Within r²SCAN+rVV10, Ccce AuSn4(110) on F-43m BeS(110) (remark: this method failed a lab check: work of separation) is found to have a work of separation of 0.270 J/m².

Pd2Si(11-21) covered by LiGa(110) was studied in r²SCAN+rVV10, where its work of separation equals 2.14 J/m², its shortest distance across equals 2.50 Å and its contact potential equals -1.00 eV.

Within r²SCAN+rVV10, Im-3m W(110) on Pmmn Cu3Ge(100) is found to have a work of separation of 3.90 J/m², a shortest distance across of 2.48 Å and a contact potential of 0.122 eV.

Within r²SCAN+rVV10, F-43m LiZnN(110) on Pm-3m BaSnO3(110), fit 2 is found to have a work of separation of 1.58 J/m², a shortest distance across of 1.78 Å and an interface dipole of -0.389 eV.

Within r²SCAN+rVV10, RuGa2(010) covered by hexagonal C(0001) (remark: this method failed a lab check: work of separation) is found to have a work of separation of 0.381 J/m².

Within r²SCAN+rVV10, NiMnSb(110) covered by Pt(111), coincidence cell 4 is found to have a work of separation of 3.64 J/m², a shortest distance across of 2.53 Å and a contact potential of 1.32 eV.

K2O(110) covered by InGaSb2(100) [zincblende (110)] was studied in r²SCAN+rVV10, where its work of separation equals 1.15 J/m², its shortest distance across equals 1.87 Å and its interface dipole equals 3.76 eV.

Ru(0001) covered by NbSe3(001) was studied in r²SCAN+rVV10, where its work of separation equals 2.16 J/m² and its shortest distance across equals 2.39 Å.